Computed values

Q: What does r²SCAN give for Sr6PuO8 (Fm-3m)?
A: The effective mass of electrons is 4.20 m_e.